DFT results

compound; space group; functional; vibrational free energy (50 K) [meV/atom]; vibrational free energy (100 K) [meV/atom]; vibrational free energy (200 K) [meV/atom]; vibrational free energy (298 K) [meV/atom]; vibrational free energy (600 K) [meV/atom]; vibrational free energy (1000 K) [meV/atom]
Ca₄P₆N₁₂S; I4̄3m; r²SCAN; 99; 98; 92; 80; 13; -125
BaSr3O4; Pm-3m; r²SCAN; 37; 34; 17; -10; -134; -357